Calculated properties

An O atom (bonded to 3 In and 1 Zn; 3.39 Å from the defect) at interstitial H (charge -1; as a hydroxyl; nearest metals Zn at 2.4 Å, In at 2.7 Å, In at 2.8 Å, Zn at 2.9 Å and In at 2.9 Å) in low-density amorphous InGaZnO4 (4.75 g/cm³) was studied in r2SCAN (remark: such values missed their lab check; a learned potential made the glass; metals trap two of the electrons, and in HSE06 such forms are almost never as stable as charge +1; includes a lasting rearrangement of the glass), where its quadrupole coupling C_Q of ¹⁷O equals -2.61 MHz and its field-gradient asymmetry η equals 0.82.
An O atom (bonded to 2 Ga; 2.82 Å from the defect) at an O vacancy (charge +2; the missing O was bonded to 3 Ga; nearest metals Ga at 2.4 Å, Ga at 2.5 Å, Ga at 2.6 Å, Ga at 2.8 Å and Zn at 3.0 Å) in amorphous Ga-Zn oxide (Ga:Zn = 2:1) was studied in HSE06 on r2SCAN geometries (remark: such values missed their lab check; a learned potential made the glass; includes a lasting rearrangement of the glass), where its quadrupole coupling C_Q of ¹⁷O equals -5.39 MHz.